DFT (r2SCAN) run on BeZn5S4Te2 (space group Cm) finished: average Be-site bond length (4 nearest neighbors) = 2.231 Å
DFT (r2SCAN) run on Be2CdZnSe2S2 (space group C2) finished: average Be-site bond length (4 nearest neighbors) = 2.222 Å